Computed values

At the SevenNet-l3i5 (machine-learned potential) level, Li2Ge2TaNbO10 (space group P2_1/m, #11) shows a formation energy from the elements of -2.25 eV per atom.